Computed values

ordered W₀.₂₅Mo₀.₇₅O₃ (Amm2, no. 38), sheet, 2-layer | r²SCAN+rVV10 | mean distance to the closest neighbouring atom 1.796 Å | thickness between the outermost atoms 13.40 Å | average interlayer distance d 7.061 Å
VGeSn (Fdd2, no. 43), (010) surface plane, film 6.7 angstroms in thickness | r2SCAN | near-Fermi-level density of states (DOS, window half-width ≈ 0.2 eV) 0.794 states/eV per atom | spin polarisation of the electronic states near the Fermi level 34.80 % | maximum atom-resolved spin moment 2.278 Bohr magnetons
rock-salt YAs, neutral lithium interstitial, periodic cell with 32 atoms | PBEsol | near-Fermi-level density of states (DOS, window half-width ≈ 0.4 eV) 0.138 states/eV per atom
ordered In₀.₆Al₀.₄As₀.₄Sb₀.₆ (Imm2, no. 44), neutral indium-on-aluminum antisite (next to 2 As and 2 Sb), 30-atom supercell, elemental reference states | MACE-MPA-0 (machine-learned potential) | energy of formation 0.19 eV
Au₅CuSn₆ (P3̄m1, no. 164), (101̄0) surface plane, film 7.6 angstroms in thickness | PBE | surface formation energy 0.58 J m⁻²
WGeSi (Cm, no. 8), (010) surface plane, film 9.2 angstroms in thickness | PBEsol | surface formation energy 2.20 J m⁻²
PtCoOSe (R3m, no. 160), (112̄0) surface plane, film 9.4 angstroms in thickness | PBE | mean distance to the closest neighbouring atom 2.036 Å | distance between the top and bottom atomic planes of the slab 8.400 Å | smallest interatomic separation 1.855 Å
quartz (SiO₂) (P3₂21, no. 154), (0001) surface plane, film 7.4 angstroms in thickness | HSEsol | electron affinity χ 4.65 eV; vs experiment: SiO2 (amorphous): electron affinity 0.9 eV (298 K)
MgHg₂ (I4/mmm, no. 139), (110) surface plane, film 8.3 angstroms in thickness | PBE | near-Fermi-level density of states (DOS, window half-width ≈ 0.2 eV) 0.432 states/eV per atom
ZnTe (F-43m), (110) surface, 6.4 Å film | SevenNet-l3i5 (machine-learned potential) | surface formation energy 0.24 J m⁻²; vs experiment: surface energy 0.56 J/m² ((110) face, fracture energy, fracture experiments)
Al₅InN₆ (P31m, no. 157) | MACE-MPA-0 (machine-learned potential) | modulus of rigidity (Hill average) 99.21 GPa | polycrystalline Young's modulus (Hill) 250.6 GPa | energy of mixing ΔE_mix (reference states: InN and AlN, both in space group P63mc) 16.68 meV atom⁻¹ | Poisson's ratio (Voigt–Reuss–Hill average) 0.263 | Vickers hardness predicted by an empirical model 14.98 GPa | speed of sound (longitudinal, polycrystalline) 8.730 km/s
HfSiC₂ (Cmc2₁, no. 36), gallium atom occupying a silicon lattice site, biaxially strained by +1.5% in the ordered crystal's own (101̄0) plane, 1 out of 8 | PBEsol | computed largest E_g near the Fermi energy 0.956 eV | computed energy of the lowest unoccupied state relative to the highest occupied state 0.000 eV
ordered NiSi₀.₅Ge₀.₅ (Pmc2₁, no. 26), (010) surface plane, film 11.3 angstroms in thickness | PBEsol | mean distance to the closest neighbouring atom 2.279 Å | distance between the top and bottom atomic planes of the slab 9.910 Å | smallest interatomic separation 2.209 Å
CsCl, (110) film, t ≈ 8 Å, outermost Cs atoms replaced with Ag | PBE | E_vac − E_VBM 6.92 eV
ZrCuSiAs (P4/nmm) | PBEsol | atomic volume 15.8 Å^3/atom
ordered Cd₀.₅Zn₀.₅S (P3m1, no. 156), neutral cadmium vacancy, periodic cell with 36 atoms | HSEsol | computed largest E_g near the Fermi energy 1.911 eV | computed energy of the lowest unoccupied state relative to the highest occupied state 0.192 eV | maximum atom-resolved spin moment 0.282 Bohr magnetons